ZrAgGa2 (P4/mmm), +3% biaxial strain in the (001) plane, other dimensions held by r2SCAN → lowest ω_opt(Γ) (< 0 if imaginary) 81.87 cm^-1
MgScCo3Ni (R3m) by r2SCAN → E_form -0.23 eV per atom
Rb2ScCl5 (P4/mmm), fixed Cs2ScCl5 cell by SCAN+rVV10 → calculated E_gap 3.90 eV
L12 Pt3Ag (Pm-3m), -1.6% uniaxial strain along [001] by HSE06 → average Fermi velocity 5.507 10⁵ m/s, energy relative to the unstrained structure 1.108 meV atom⁻¹, σ_uniaxial (tensile > 0) -1.473 GPa